H2 adsorbed on Si-terminated tetragonal WSi2(112) precovered with 4.8 CH per nm², 1.24 nm² cell by rev-vdW-DF2 (remark: the surface itself rearranges) => H–H bond length in the adsorbate 0.75 Å